Simulation summary

the reaction 2 Ni(PF3)4(g) + SiH3N(CH3)2(g) → Ni2Si(s) + 8 PF3(g) + CH3NCH2(g) + 2 H2(g) by optB88-vdW//rev-vdW-DF2 (remark: this method missed its lab check, putting depositions too far uphill) -> electronic reaction energy 3.67 eV, reaction free energy with each gas at 1 bar (200 °C) -2.73 eV, reaction free energy with each gas at 1 bar (300 °C) -3.90 eV, reaction free energy with each gas at 1 bar (400 °C) -5.06 eV
the reaction RhH(PF3)4(g) + 2 O2(g) → Rh(s) + 4 POF3(g) + 1/2 H2(g) by RPBE//rev-vdW-DF2 (remark: this method missed its lab check, putting depositions too far uphill) -> electronic reaction energy -8.74 eV, reaction free energy with each gas at 1 bar (200 °C) -9.50 eV, reaction free energy with each gas at 1 bar (300 °C) -9.65 eV, reaction free energy with each gas at 1 bar (400 °C) -9.79 eV
net process consuming one MoF$_6$(g) and 3/4 Si$_2$H$_6$(g) and releasing 3/2 SiF$_4$(g) and 9/4 H$_2$(g) per atom of solid Mo deposited by r2SCAN+rVV10//rev-vdW-DF2 (remark: this method missed its lab check, putting depositions too far uphill) -> electronic reaction energy -6.85 eV, reaction free energy with each gas at 1 bar (200 °C) -7.89 eV, reaction free energy with each gas at 1 bar (300 °C) -8.09 eV, reaction free energy with each gas at 1 bar (400 °C) -8.30 eV
reaction 3 IrCp(CO)2(g) + 5 SiH4(g) → Ir3Si5(s) + 3 CpH(g) + 6 CO(g) + 17/2 H2(g) by RPBE//rev-vdW-DF2 (remark: this method missed its lab check, putting depositions too far uphill) -> electronic reaction energy -1.11 eV, reaction free energy with each gas at 1 bar (200 °C) -6.98 eV, reaction free energy with each gas at 1 bar (300 °C) -8.11 eV, reaction free energy with each gas at 1 bar (400 °C) -9.25 eV